At the Stillinger-Weber (force field) level, Zn4SSeTe2 in Cm (+3% uniaxial strain along [010], other dimensions held) (remark: without LO-TO splitting) shows a highest-frequency Γ mode without LO–TO splitting of 397 cm⁻¹.
At the vdW-DF3-opt2 level, MgScNO in Pmma shows an electron effective mass of 0.74 m_0.
At the LDA level, Pd₇Co in Fm3̄m shows a cell volume per atom of 13.8 Å3/atom.
According to GGA-PBEsol, Sn₃Si₂ in Imm2 has a lowest optical phonon frequency at Γ (imaginary shown as negative) of 35.14 cm⁻¹.
According to optPBE-vdW, SrCaAg₂Ga₂ in P3̄m1 has a cell volume per atom of 24.5 Å3/atom.
According to MACE-MPA-0 (machine-learned potential), Ce₂O₂S in P3̄m1 (in the Sm₂O₂S lattice) (remark: without LO-TO splitting) has a highest-frequency Γ mode without LO–TO splitting of 341 cm⁻¹.
At the optPBE-vdW level, Cr2Co in Fd-3m shows a formation energy per atom of 0.27 eV atom⁻¹.
At the HSE06 level, Mo₃IrRuAl₃ in P3m1 shows a calculated E_gap of 0.00 eV.
According to PET-OMAD-S (machine-learned potential), SnGe₂C in R3m (-2% isotropic strain within the (0001) plane) has a cell volume per atom of 18.5 Å3/atom.
According to r²SCAN, FrCsKLaI6 in F-43m has a direction-averaged optical dielectric constant of 2.999, a static refractive index n(0) averaged over directions of 1.732 and a n_e − n_o of 0.000.
According to rVV10, Ta₂Te in P4/nmm has an electronic DOS in a window of about ±0.2 eV centered on the Fermi energy of 0.701 states/eV per atom.
According to r²SCAN, Zr₄AlB₇ in P6̄m2 (remark: doubtful: the cell and its end members may not have kept one structure) has a mixing enthalpy with respect to P6/mmm ZrB₂ and P6/mmm ZrAl₂ of 159.1 meV/atom.